DFT results

Task: estimate the GGA-PBEsol result for Ag2AlInO4 in P2/m.
Answer: transverse wave speed c_T in a polycrystalline solid 2.569 km/s and Debye temperature from elastic wave velocities 368.8 K

Q: What does MACE-MPA-0 (machine-learned potential) give for Cd3HgSeS3 in Imm2?
A: The transverse wave speed c_T in a polycrystalline solid is 1.604 km/s and the Debye temperature from elastic wave velocities is 178.4 K.